Simulation summary

crystal & space group & functional & remark & bulk modulus [GPa] \\
\hline
triclinic Cd2N2Se3S3 & P1, #1 & rVV10 & - & 40 \\
trigonal AlGa5Sb4As2 & P3m1, #156 & HSE06 & - & 55 \\
MgHfFe4 & F-43m & HISS & doubtful & 97 \\
trigonal Ge2MgS2Te & P3m1, #156 & PET-OMAD-S (machine-learned potential) & - & 48 \\
triclinic NSe2O & P-1, #2 & rVV10 & - & 17 \\
TiMo2S5Se & P3m1 & GFN1-xTB (tight binding) & doubtful: it relaxed to a cell whose proportions differ from the given one's by over 8% & 53 \\
monoclinic NaCP & Cc, #9 & PBEsol & - & 8 \\
trigonal Sn3Ge8Si & P3m1, #156 & optB88-vdW & - & 49 \\
trigonal RuOsCaO6 & P312, #149 & PBEsol & doubtful & 104 \\
YSc3GaN5 & R3m & PBEsol & - & 203 \\
Zr2Pt2GeSn & R3m & SevenNet-0 (machine-learned potential) & - & 123 \\
tetragonal CuLa2Ba & P4mm, #99 & PBEsol & - & 26 \\